compound	case	theory	remark	mean length of the B atom's bonds to the host (in the top layer) [Å]
clean Ge(001)-2x1	reaction B (adatom) + Ge (top layer) → B (top layer) + Ge (adatom) (incorporation of an adatom), 2.56 nm² surface cell	r²SCAN+rVV10	includes a rearrangement of the surface	2.12